First-principles data

Formula; Symmetry; System; Theory; Specific surface energy [J m⁻²]
LaPdP; P63/mmc, hexagonal; (10-10)-oriented surface, terminated by half a plane of La, with PdP beneath; r2SCAN; 1.50